First-principles data

r²SCAN+rVV10 gives InSnTe [R-3m] (remark: Its ground state's k-mesh showed a far wider gap than its calculated bands have, so these runs had an insulator's smearing and k-points, and their numbers may be far off) a vibrational free energy at 50 K of 18 meV atom⁻¹, a vibrational free energy at 100 K of 10 meV atom⁻¹, a vibrational free energy at 200 K of -21 meV atom⁻¹, a vibrational free energy at 298 K of -63 meV atom⁻¹, a vibrational free energy at 600 K of -237 meV atom⁻¹ and a vibrational free energy at 1000 K of -528 meV atom⁻¹.

r²SCAN+U predicts that MgMn2GaO6 [P1] has a vibrational free energy at 50 K of 73 meV atom⁻¹, a vibrational free energy at 100 K of 72 meV atom⁻¹, a vibrational free energy at 200 K of 66 meV atom⁻¹, a vibrational free energy at 298 K of 54 meV atom⁻¹, a vibrational free energy at 600 K of -19 meV atom⁻¹ and a vibrational free energy at 1000 K of -171 meV atom⁻¹.